AuInI4 (space group C2/m), at 2 GPa / PBE+D3(BJ) / theoretical band gap 0.00 eV
CrMn2GaN (space group Pmm2) / DFT-LDA / volume 10.2 Å³/atom